DFT results

Calculations on ScFeBC (P4mm) with GGA-PBEsol yield a density of states within about 0.2 eV of the Fermi energy of 0.605 states/eV per atom, a DOS spin polarization near EF of -49.98 % and a maximum site-projected spin moment of 1.478 Bohr magnetons.
Calculations on NiAg2Cu4 (No. 107) with GGA-PBEsol yield a density of states within about 0.2 eV of the Fermi energy of 0.357 states/eV per atom.